Simulation summary

Task: estimate the r²SCAN result for an H atom (neighbours Ga at 1.57 Å (which has 4 O), Ga at 2.07 Å (3 O); nearest O at 2.36 and 2.46 Å) at an O vacancy holding one H (charge -1; as H on metal; the missing O was bonded to 3 Ga; nearest metals Ga at 1.4 Å, Ga at 1.7 Å, Ga at 2.1 Å, Ga at 3.1 Å and Ga at 3.5 Å) in amorphous form of Ga₂O₃ (remark: such values missed their lab check, which had only other elements; a learned potential made the glass; metals trap two of the electrons).
Answer: quadrupolar coupling C_Q(²H) 0.072 MHz and EFG asymmetry parameter η 0.22